diamond-cubic Ge, (111)-oriented surface, H-passivated thin film, t = 13.0 Å by r²SCAN (remark: doubtful: it includes the strain energy of another functional's geometry) -> excess energy per unit surface area vs. the bulk and free H$_{2}$ molecules 0.314 J/m2
rhombohedral Si$_{2}$CGe (space group R3m), (11$\bar{2}$0)-oriented surface, film thickness 3.5 Å by GGA-PBEsol -> conduction band minimum below the vacuum level 4.22 eV
rhombohedral SnSi$_{3}$C$_{4}$ (space group R3m), (11$\bar{2}$0)-oriented surface, film thickness 6.4 Å by HSEsol -> conduction band minimum below the vacuum level 4.53 eV
monoclinic Hf$_{4}$Zr$_{2}$CN$_{5}$ (space group Cm) by r²SCAN -> density of states within about 0.4 eV of the Fermi energy 0.278 states/eV per atom, energy of mixing ΔE$_{mix}$ (reference states: Hf$_{2}$ZrN$_{3}$ and Hf$_{2}$ZrC$_{3}$, both in space group C2/m) -31.37 meV/atom
orthorhombic WMoTe$_{4}$ (space group Pmn2$_{1}$), 2D sheet, 2L by PBE+D3(BJ) -> theoretical E$_{gap}$ 0.00 eV
tetragonal MgZn$_{4}$O$_{5}$ (space group I4/mmm), (110)-oriented surface, film thickness 8.5 Å by MACE-MPA-0+D3(BJ) (machine-learned potential) -> surface energy per unit area 1.09 J/m2
monoclinic HfTa$_{2}$NbC$_{4}$ (space group C2/m) by r²SCAN -> lattice parameter a 10.58 Å, length of lattice vector b 3.186 Å, c 5.518 Å, volumetric mass density 12.36 g/cm3, mean NN distance 2.235 Å, angle between the a and c axes of the conventional cell 100.0 degrees
alpha-NaAlO$_{2}$ (space group R$\bar{3}$m), (11$\bar{2}$0)-oriented surface, film thickness 8.6 Å by GGA-PBEsol -> surface energy per unit area 1.52 J/m2